Computed values

| Crystal | Space group | Method | Result |
|---|---|---|---|
| Na3Li2TlI6 | C2/m | r2SCAN+rVV10 | lithium electric field gradient (V_zz) 0.006 ×10²¹ V/m²; (V_xx − V_yy)/V_zz at the Li site 0.96; Li NQCC (absolute value) 0.0057 MHz; max. NQR freq. (Li) 0.0032 MHz; thallium electric field gradient (V_zz) -2.60 ×10²¹ V/m²; (V_xx − V_yy)/V_zz at the Tl site 0.36 |
| SnAu2Sc | Cmcm, No. 63 | DFT (r2SCAN) | Im ε_inter at ħω = 0.5 eV 43; Im ε_inter at ħω = 0.75 eV 31; Im ε_inter at ħω = 1 eV 36; Im ε_inter at ħω = 1.25 eV 34; Im ε_inter at ħω = 1.5 eV 37; Im ε_inter at ħω = 2 eV 27 |